Computed values

crystal  system  method  remark  Cl 2p3/2 core ionization energy (relative to the vacuum level of the surface with no adsorbate, calibrated using one experimental peak) [eV]
(101) surface of α-cristobalite SiO2 with a single-silanol density of 4.9 nm⁻²  Cl atom (in Cl4H2NSi2; bonded to Si; Cl-Si 2.03 Å; one of 3 alike) of the adsorbed product of the step O-Si(SiCl3)Cl2* + NH3 → O-Si(SiCl3)Cl(NH2)* + HCl (earlier: Si2Cl6 binds at O-H and loses Cl as HCl; SiCl3 = trichlorosilyl), coverage 0.61 per nm²  HSE06 ΔSCF on r2SCAN+rVV10 geometries  its lab check passed, but had no case like this; the product may have lower forms  206.15